First-principles data

1. PbLa2S4 (No. 122): HSE06 computed bandgap 2.8 eV
2. CoNi2B (No. 62): r2SCAN computed bandgap 0.0 eV
3. Y2In2Te (R-3m): r2SCAN computed bandgap 0.0 eV
4. SrAlGeF (No. 156): HSE06 computed bandgap 1.1 eV
5. Gd3BiO3 (No. 12): r2SCAN computed bandgap 0.6 eV
6. TlLaF4 (No. 62): HSE06 computed bandgap 4.9 eV
7. Ca2CdZn2S5 (No. 119): r2SCAN computed bandgap 2.5 eV
8. Ca3MoO6 (No. 148): r²SCANh computed bandgap 3.8 eV
9. MgNiCu (No. 63): r2SCAN computed bandgap 0.0 eV
10. Cd3BeSe4 (No. 121): HSE06 computed bandgap 2.1 eV
11. MgAl2GeN4 (No. 31): HSE06 computed bandgap 4.9 eV
12. α-stannous sulfide: HSE06 computed bandgap 1.2 eV; vs measured: band gap 1.08 eV (300 K, optical absorption)
13. MgCd2S3 (No. 36): HSE06 computed bandgap 3.0 eV
14. BaSrLuBiO6 (No. 7): HSE06 computed bandgap 3.4 eV
15. CdSiAsP (No. 24): r2SCAN computed bandgap 1.5 eV
16. β-trisilicon tetranitride: HSE06 with spin-orbit coupling computed bandgap 5.8 eV; vs measured: Si3N4 (amorphous): band gap 5.0 eV (stoichiometric)
17. CuGaO3 (R-3): r²SCAN+U computed bandgap 1.4 eV
18. strontium diazide (Sr(N3)2) (No. 70): HSE06 with spin-orbit coupling computed bandgap 5.0 eV
19. Sn2P2Se6 (P21/c): HSE06 computed bandgap 1.7 eV; vs measured: band gap 1.73 eV (single crystal)
20. Zr3Ni4Ge2As2 (Immm), no spin: r2SCAN computed bandgap 0.0 eV
21. Ni2FeSbO6 (R3): HSE06 computed bandgap 3.4 eV
22. Cu2ZnSiTeS3 (No. 1): HSE06 computed bandgap 2.3 eV
23. Na6Hf2O7 (No. 2): DD-RSH-CAM with spin-orbit coupling computed bandgap 6.4 eV
24. Ca3Mg5Si8O24 (No. 1): HSE06 computed bandgap 6.7 eV
25. sulvanite-type copper vanadium telluride: QSGW computed bandgap 0.9 eV
26. SiAs2Te4 (R-3m): HSE06+D3 computed bandgap 0.0 eV
27. zircon-type calcium chromate(VI): GW (G0W0@r²SCAN) computed bandgap 4.9 eV
28. Ge3Te4 (No. 166): HSE06+D3 computed bandgap 0.0 eV
29. rock-salt baria: HSE06 computed bandgap 3.3 eV; vs measured: band gap 4.2 eV (single crystal)
30. InSbTe3 (No. 160): rev-vdW-DF2 (remark: without spin-orbit coupling) computed bandgap 0.0 eV
31. vanadium metal (V) (No. 229): r2SCAN computed bandgap 0.0 eV; vs measured: band gap 0 eV (a metal, no gap)
32. CdAlBiTe (No. 31): HSE06 computed bandgap 0.7 eV